DFT results

| crystal | space group | system | theory | remark | Δγ per 1% of sites (dilute random solution estimate) [mJ/m²] |
|---|---|---|---|---|---|
| hexagonal Os | P63/mmc | Cu substituting for Os at the I2 intrinsic stacking fault on (0001) | DFT-r2SCAN | this method missed its lab check; the reference site may not be converged | -25.6 |
| Pt | Fm-3m | Co on Pt's site at the coherent twin boundary on (111) | DFT-r2SCAN | this method missed its lab check; an electronic state is unsure | 1.2 |
| Ti | P63/mmc | Ca on Ti's site at the I2 stacking fault on (0001) | DFT-r2SCAN | this method missed its lab check; this method probably overstates the magnetism | -8.8 |